Calculated properties

| compound | symmetry | case | method | remark | result |
|---|---|---|---|---|---|
| bilayer 3R-WS2 with stacking sequence AbA-BcB from bottom to top | - | sites lettered from the bottom, anions in capitals | rev-vdW-DF2 | not checked against measurements | electrostatic potential offset between vacuum plateaus (top minus bottom) -61.2 mV; interlayer shear mode frequency in the rigid-layer approximation 17.6 cm^-1; rigid-layer compressional mode frequency 29.6 cm^-1; valence band splitting at the K point (top two bands) 69 meV; mean on-site electrostatic potential of the top layer with respect to that of the bottom layer -60.0 mV |
| amorphous In-Ga oxide (In:Ga = 1:1) | - | O atom (bonded to 3 In and 1 Ga; 3.19 Å from the defect) at an O vacancy (charge 0; the missing O was bonded to 1 In and 3 Ga; nearest metals In at 1.5 Å, Ga at 1.6 Å, Ga at 2.7 Å, Ga at 2.7 Å and Ga at 3.1 Å) | r²SCAN | not checked against measurements; a learned potential made the glass; includes a lasting rearrangement of the glass; with the core hole its sign may differ | O 1s binding energy shift without final-state effects, relative to the O average in the defect-free film 0.46 eV; initial-state O 1s core-level shift (CLS) from the same atom's binding energy in the pristine structure 0.02 eV |
| Ga2O3 (amorphous) | - | O atom (bonded to 3 Ga; 3.71 Å from the defect) at interstitial H (charge +1; as a hydroxyl; nearest metals Ga at 2.4 Å, Ga at 2.5 Å, Ga at 2.6 Å, Ga at 2.6 Å and Ga at 2.7 Å) | r²SCAN | such values missed their lab check; a learned potential made the glass | NQCC C_Q for ¹⁷O 5.71 MHz; EFG asymmetry parameter η 0.57 |
| monoclinic HfO2 | P21/c | vacancy of O, on the O site with 3 Hf neighbours at a mean 2.08 Å, net spin 1 μB at charge +1 and 0 μB at charge 0, in a metastable form at charge 0 | r²SCAN | such energies were too low in their lab check | vertical emission energy for radiative capture of an electron by the defect in charge state +1 0.28 eV; vertical optical ionization energy, electron to the conduction band, initial charge state 0 2.21 eV |
| OH-terminated α-cristobalite SiO2(101), 4.9 single SiOH/nm² | - | reaction O-MoCl4* + H2O → O-MoCl3(OH)* + HCl (co-reactant's ligand exchange; following O-H* + MoCl5 → O-MoCl4* + HCl; the grafted Mo is bonded to one O of the surface), 1.63 nm² cell | transition-state theory on RPBE//r2SCAN+rVV10 | r2SCAN+rVV10 missed its lab check on barriers; a lower path may exist; the products lie above the transition state | log10(rate/s⁻¹) per free site from the gas at 1 Torr, 200 °C -3.7; log10(rate/s⁻¹) per free site from the gas at 1 Torr, 300 °C -2.9; log10(rate/s⁻¹) per free site from the gas at 1 Torr, 400 °C -2.3; log10 of the rate coefficient in s⁻¹ for crossing the barrier out of the adsorbed state at 100 °C 2.6; log10 of the rate coefficient in s⁻¹ for crossing the barrier out of the adsorbed state at 200 °C 4.7; log10 of the rate coefficient in s⁻¹ for crossing the barrier out of the adsorbed state at 300 °C 6.0 |
| gas-phase ion-pair formation e⁻ + C3F8 → i-C3F7⁺ + F⁻ + e⁻ | - | parent molecule: octafluoropropane | r2SCAN-D4//ωB97X-D3(BJ) | not checked against measurements | thermodynamic threshold (T = 0 K) 11.56 eV |
| diamond cubic Si | - | Al–B defect pair (Al_Si–B_Si), charge -1, spin 1/2, about C3v symmetry, nucleus: Al with 1 B at 2.28 Å and 3 Si at 2.46 Å, part of the defect, 2.28 Å from the atom with the most spin | r2SCAN on HSE06 geometries | probably depends on the cell's size | e²qQ/h of ²⁷Al 2.25 MHz; Voronoi atomic spin population ρ 0.078 electrons |
| gas-phase dissociative ionization e⁻ + SnMe3(GeH3) → SnMe2(GeH3)⁺ + CH3 + 2 e⁻ | - | - | r2SCAN-D4//ωB97X-D3(BJ) | not checked against measurements | thermodynamic threshold (T = 0 K) 9.14 eV |
| polar Pca2₁ phase of Hf0.5Zr0.5O2 with 6.25 cat.% La and compensating vacancies on 1.56% of O sites | - | clamped to the polar phase's (001) plane at +3% biaxial strain, in its own lowest orientation, one quasi-random Hf15Zr15La2O63 cell | r²SCAN | not checked against measurements | shortest edge length of the pseudo-cubic unit cell 5.009 Å; intermediate pseudo-cubic cell parameter 5.230 Å; maximum pseudocubic lattice parameter 5.457 Å |
| Si2Cl6 adsorbed on the (0001) face of β-Si3N4 carrying 6.0 × 10¹⁴ cm⁻² NH2 and 6.0 × 10¹⁴ cm⁻² NH | - | coverage 0.67 per nm², intact | rev-vdW-DF2//r2SCAN+rVV10 | not checked against measurements | E_slab+ads − E_slab − E_ads,free -0.69 eV |
| 4H-SiC (P63mc) with Sn on 1.56% of the Si sites (7.6×10²⁰ cm⁻³) | - | periodic array of neutral dopants, site beside 4 C (hexagonal), at the undoped r2SCAN lattice, site symmetry 3m, no spin-orbit coupling | TASK on r2SCAN geometries | not checked against measurements | computed undoped host band gap 2.955 eV |
| (10-14)-oriented MgCl2 surface | - | reaction Mg* + 2 Cl* + HNMe2(g) → Mg vacancy + MgCl(NMe2)(g) + HCl(g) at a top Mg atom (originally bonded to 5 Cl), 1.56 nm² cell | rev-vdW-DF2//r2SCAN+rVV10 | r2SCAN+rVV10 missed its lab check on which materials etch | energy change of the overall reaction per etched atom 4.58 eV |
| amorphous Al2O3/amorphous InGa3Zn2O8 heterostructure | - | model's 6 Al atoms bonded to six O in the amorphous Al2O3 in a stack | PBEsol on HSE06 geometries | atoms' shifts narrowly missed their lab check; one small model of the interface; the frozen core made Al's shifts 12% off in test molecules | mean initial-state Al 2p BE shift vs. the mean line inside the a-Al2O3 0.14 eV; minimum initial-state Al 2p core-level shift relative to the mean line inside the amorphous Al2O3 -0.30 eV; maximum initial-state Al 2p XPS chemical shift, measured from the mean peak position inside the amorphous Al2O3 0.50 eV |
| phenol adsorbed on bare CoSi2(111), ending in a Si-Co-Si trilayer | - | coverage 0.91 per nm², intact | r2SCAN+rVV10 | - | min. d(C–Co), adsorbate C to surface Co 2.17 Å; min. d(C–Si), adsorbate C to surface Si 1.96 Å; largest change in C–C bond distance upon adsorption 0.104 Å |
| InGaZnO4 (amorphous) | - | O atom (bonded to 2 In, 1 Ga and 1 Zn; 3.57 Å from the defect) at an O vacancy (charge 0; the missing O was bonded to 1 In, 1 Ga and 1 Zn; nearest metals Zn at 1.7 Å, Ga at 1.7 Å, In at 2.5 Å, Ga at 2.6 Å and In at 2.9 Å) | HSE06 on r2SCAN geometries | such values missed their lab check; a learned potential made the glass; includes a lasting rearrangement of the glass | NQCC C_Q for ¹⁷O 1.53 MHz |
| clean TiN(100) surface | - | surface Ti atom (bonded to 5 N, and to Cl of the adsorbate; level with the adsorbate-free surface's top heavy atom; one of 2 alike) beside intact adsorbed MoO2Cl2, coverage 0.86 per nm² | r2SCAN ΔSCF on r2SCAN+rVV10 geometries | its lab check passed, but had no case like this; its calibration, in a metal, may not carry over | Ti 2p3/2 BE (vs. E_F, one-point calibration to experiment) 455.06 eV |
| Pd2Be | I4/mmm | (001) top surface, current in that plane and perpendicular to [100], single crystal with fully diffuse surfaces | r2SCAN + a Boltzmann size-effect model | not checked against measurements; its bulk resistivity comes from a calculation that missed its lab check | 295 K resistivity of a square nanowire, 5 nm × 5 nm cross-section 15.1 μΩ·cm; 295 K resistivity of a square nanowire, 10 nm × 10 nm cross-section 9.13 μΩ·cm; 295 K resistivity of a square nanowire, 20 nm × 20 nm cross-section 6.04 μΩ·cm |
| a-Al2O3 with a surface OH coverage of 7.2 per nm² | - | reaction [C6H5S]* + MoCl5 → Cl* + [C6H5S]MoCl4 at a full inhibitor layer of benzenethiol (bound by PhSH + OH* → C6H5S* + H2O; 2.7 per nm²), less one molecule per cell,, 1.11 nm² cell | r2SCAN+rVV10 | not checked against measurements; one patch of a glass that a learned potential made; the slab has a lower form | reaction energy with the products still adsorbed, referenced to the separated reactants -1.59 eV; overall energy change of reaction from isolated reactants to isolated products -0.73 eV |
| substitutional La on the Hf site with a paired O vacancy at the 180° domain boundary on the (100) plane in polar Pca2₁ Hf0.5Zr0.5O2 | - | with the tetragonal pattern reversed and the polar layers in register, cations ordered in planes that alternate along c, charge +1, defect at (0, 0, 0) and (0.25, -0.25, -0.25) of the non-polar parent's cell, 3-fold O site, one defect per 51 Å² of wall | r2SCAN+rVV10 | not checked against measurements; the defect partly reverses its neighbours; the defect changes its form as the wall passes; a layer can be half reversed, so the wall's places are only nominal; the wall doesn't stay at some places; the wall slides freely from some places; uncorrected for its images' field, which can attract the wall | defect–domain-wall binding energy (positive = attractive) 0.806 eV |
| δ-phase ZnCl2(100) | - | reaction Zn* + Cl* + CH3OH(g) → Zn(OCH3)* + HCl(g) at a top Zn atom (originally bonded to 4 Cl), 1.82 nm² cell | HSE06-D3(BJ)//r2SCAN+rVV10 | not checked against measurements | reaction energy of ligand uptake 0.69 eV |
| Ti2AlN | P63/mmc | Ru on Ti's site | optB86b-vdW on r2SCAN geometries | not checked against measurements | defect formation energy of dissolved Ru, chemical potentials fixed by bulk Ru and bulk Ti 2.20 eV |
| TiO2 in the anatase structure with Ti-site substitution of 1 Si per 8 f.u. | - | (001) film at +2% biaxial strain, space group P-42m, the ideal anatase cell's axes a ≤ b | PBEsol on r2SCAN+rVV10 geometries | this method missed its lab check | optical dielectric constant along the a axis 6.45; electronic dielectric constant ε_∞ along b 6.45; optical-frequency dielectric constant for E ∥ c 6.15 |
| aqueous cleavage of the Si-O bond of Si(OH)3-OH by F⁻ with NH4⁺ | - | 3 further explicit waters, etchant at 1 mol/L, its parts already together, associative path | B3LYP-D4/C-PCM | this method missed its lab check | ΔG at 25 °C from the lower to the upper of the two points defining the ωB97M-V barrier 60.4 kJ mol⁻¹ |
| clean Mo(110) | - | surface Mo atom (bonded to 10 Mo, and to Cl and Si of the adsorbate; 0.1 Å above the adsorbate-free surface's top heavy atom; one of 5 alike) beside reacted Si2Cl6 (split into 2 × ClSi (on Mo) and 4 × Cl (on Mo)), coverage 0.89 per nm² | r2SCAN on r2SCAN+rVV10 geometries | other products may be lower | initial-state Bader charge of Mo (no core hole) 0.27 e; q_Bader(Mo) with the core hole (hole charge included) -0.18 e; range of initial-state Mo 3d5/2 core-level shifts among like atoms (max − min) 0.13 eV |
| gaseous Ti(C9H18N2O)2 (C9H18N2O has SMILES CC1(C)C[N-]CCOCC[N-]C1) | - | from the crystal with space group P21/c, 4 formula units per primitive cell, hypothetical packing copied from the Zr analogue | rev-vdW-DF2 | - | dipole moment μ 2.24 D; ⟨Ti–N⟩ 1.959 Å; ⟨Ti–O⟩ 2.514 Å |
| isolated neutral O–V atom pair | - | lowest electronic state found, classical scattering by the repulsive part of the potential, by centre-of-mass energy | scalar-relativistic CCSD(T) | not checked against measurements | transport cross-section σ_tr at E = 100 eV 1.96 Å²; transport cross-section σ_tr at E = 300 eV 1.18 Å²; transport cross-section σ_tr at E = 1000 eV 0.576 Å²; transport cross-section σ_tr at E = 3000 eV 0.238 Å² |
| amorphous In-Ga-Zn-O (In:Ga:Zn = 3:1:2) | - | Ga atom (bonded to 4 O at 1.83 to 1.89 Å) (the higher in coupling of 2 such), defect-free, quenched sample 5 | r²SCAN | such values missed their lab check; a learned potential made the glass | ⁷¹Ga quadrupolar coupling constant C_Q 23.9 MHz; EFG asymmetry parameter η 0.60 |
| diamond-cubic Ge | - | Ir substitutional (Ir_Ge), net spin 0 μB at charge +1 and 1 μB at charge 0 | r²SCAN | such values missed their lab check | lattice relaxation energy in charge state +1, starting from the relaxed structure of charge state 0 0.02 eV; dimensionless Huang–Rhys coupling constant S for the defect relaxing in charge state +1 from its charge 0 geometry 0.94; ħΩ (charge +1, +1/0 configuration coordinate) 20 meV; lattice relaxation energy in charge state 0, starting from the relaxed structure of charge state +1 0.02 eV; dimensionless Huang–Rhys coupling constant S for the defect relaxing in charge state 0 from its charge +1 geometry 0.95; ħΩ (charge 0, +1/0 configuration coordinate) 20 meV |
| subsurface nitrogen occupying an interstitial position in Ta(110) | - | 1.6 N atoms/nm², most stable site 2.15 to 4.3 Å deep | rev-vdW-DF2 | this method missed its lab check on pure metals | nitrogen absorption energy (gas reference: NH3 minus 3/2 H2, negative for exothermic uptake) -1.88 eV; relative energy (on-surface nitrogen taken as zero) 0.23 eV |
| clean Ru(0001) | - | reaction TiCl4 → TiCl4* (between the inhibitors) at a full inhibitor layer of bis(dimethylamino)dimethylsilane (bound by SiMe2(NMe2)2 → SiC6H17N2* + ½ H2; 1.9 per nm²), 1.57 nm² cell | r2SCAN+rVV10 | not checked against measurements; the adsorbed precursor is ionized, so this holds only at about one per cell; the inhibitors move aside, over an unknown barrier; the top may be a constrained point on the way into the layer | activation energy E_a referenced to the adsorbed state 0.03 eV |
| amorphous In-Ga-Zn-O (In:Ga:Zn = 4:2:3) | - | O atom (bonded to 2 In and 1 Zn; to 3 In and 1 Zn without the defect; 2.54 Å from the defect) at an O vacancy holding one H (charge +1; as H on metal; the missing O was bonded to 1 In, 1 Ga and 2 Zn; nearest metals Ga at 1.7 Å, Zn at 2.1 Å, In at 2.5 Å, Zn at 2.8 Å and Zn at 3.5 Å) | r²SCAN | such values missed their lab check; a learned potential made the glass | NQCC C_Q for ¹⁷O 4.82 MHz; EFG asymmetry parameter η 0.17 |
| gas-phase reaction SnH3(OiPr) → SnH2(OiPr) + H | - | - | ωB97M-V//PBE0-D3(BJ) | - | bond dissociation enthalpy at 298 K 308.3 kJ mol⁻¹; ΔG_rxn at 298 K and 1 bar 274 kJ mol⁻¹; ΔG_rxn at 500 K and 1 bar 249 kJ mol⁻¹; ΔG_rxn at 700 K and 1 bar 224 kJ mol⁻¹ |